Simulation summary

formula & system & functional & remark & result \\
\hline
monoclinic ZrO$_{2}$ & tantalum at the zirconium position paired with chlorine at the oxygen position, charge -1, spin 1/2, on the O site with 3 Zr at a mean 2.09 Å, about C1 symmetry, nucleus: Ta with 6 O at 2.09 to 2.32 Å and 1 Cl at 2.39 Å, part of the defect and with the most spin & DD-PBE0 on HSE06 geometries & transition-metal guests' couplings missed their lab check; this charge is never the stable one; much of the isotropic part may be the PAW potential's error; the PAW potential made test molecules' isotropic parts too large; the orbital term is left out, and may be large; the isotropic part lacks core polarization & isotropic hyperfine coupling constant of ¹⁸¹Ta -523 MHz \\
H$_{3}$PO$_{4}$-assisted hydrolysis of the Si–N bond in the silicon nitride cluster model Si(NH$_{2}$)(OH)$_{2}$-NH$_{2}$ in aqueous solution & with 3 extra explicit water molecules and 1 M etchant, via an associative route & LC-ωPBE-D3(BJ)/SMD//B3LYP-D4 & this method missed its lab check & Gibbs energy ΔG of the Si–N bond-breaking transition state TS3 at 25 °C referenced to infinitely separated reactants -30.3 kJ/mol \\